First-principles data

ordered SrSe$_{0.5}$S$_{0.5}$ (space group P4/nmm, no. 129), substitutional antimony on the selenium site ($\mathrm{Sb_{Se}}$) (site 2 of 2), doped with 25% antimony
functional: GGA-PBE
unit-cell parameter a: 4.420 angstrom
length of lattice vector c: 25.00 angstrom
⟨d$_{NN}$⟩ (dopant site, 6-fold coordination): 3.212 angstrom
per-atom volume change ΔV/V$_0$: 3.175 %